{"formula": "PrRh3C2", "sg": "P6/mmm", "xc": "PET-OMat-S (machine-learned potential)", "ΔHf [eV/atom]": 0.0}
{"formula": "HfO2", "sg": "C2/m", "xc": "r²SCAN", "minimum distance from Hf to any other atom [Å]": 1.908}